First-principles data

Ba2RhPd3Ge4 in P-4m2 was studied in DFT (r2SCAN), where its interband ε2 (0.5 eV) equals 44, its interband ε2 (0.75 eV) equals 35, its interband ε2 (1 eV) equals 42, its interband ε2 (1.25 eV) equals 24, its interband ε2 (1.5 eV) equals 20 and its interband ε2 (2 eV) equals 11.
Mg2NiAu8 in Immm was studied in DFT (r2SCAN), where its interband ε2 (3 eV) equals 8.2 and its interband ε2 (5 eV) equals 4.7.
Within DFT (r2SCAN), orthorhombic MgPd5Zn6 in Immm, No. 71 is found to have an interband ε2 (3 eV) of 8.0 and an interband ε2 (5 eV) of 6.5.
cubic CaYPd4 in F-43m, No. 216 was studied in DFT (r2SCAN), where its interband ε2 (3 eV) equals 12 and its interband ε2 (5 eV) equals 5.7.
tetragonal TiTa3Nb4 in P4/mmm, No. 123 was studied in DFT (r2SCAN), where its interband ε2 (3 eV) equals 18 and its interband ε2 (5 eV) equals 20.
Within DFT (r2SCAN), orthorhombic Ca4RhZn3 in Pmm2, No. 25 is found to have an interband ε2 (3 eV) of 5.8 and an interband ε2 (5 eV) of 3.0.
Au3Ge2Bi2 in C2/m was studied in r2SCAN+rVV10, where its interband ε2 (0.5 eV) equals 99, its interband ε2 (0.75 eV) equals 66, its interband ε2 (1 eV) equals 49, its interband ε2 (1.25 eV) equals 43, its interband ε2 (1.5 eV) equals 40 and its interband ε2 (2 eV) equals 23.
orthorhombic La2Pt3Zn5 in Ibam, No. 72 was studied in DFT (r2SCAN), where its interband ε2 (0.5 eV) equals 100, its interband ε2 (0.75 eV) equals 63, its interband ε2 (1 eV) equals 46, its interband ε2 (1.25 eV) equals 31, its interband ε2 (1.5 eV) equals 24 and its interband ε2 (2 eV) equals 15.